Computed values

| crystal | space group | functional | result |
|---|---|---|---|
| ZrCuGa | P6_3/mmc, #194 | r²SCAN | unscreened Drude plasma energy 3.36 eV; minimum unscreened plasma energy over polarizations 2.96 eV; energy of the lowest-lying plasmon 15.18 eV; absorptance averaged over the solar spectrum in the opaque limit 46 %; visible light transmittance of a 10 nm film 22 %; energy width ΔE of the hyperbolic window 0.00 eV |
| YScTi2Ge2 | P4mm | r²SCAN | elastic constant C11 154 GPa; elastic constant C12 86.5 GPa; elastic constant C13 48.8 GPa; elastic constant C33 193 GPa; elastic constant C44 60.0 GPa; elastic constant C66 97.7 GPa |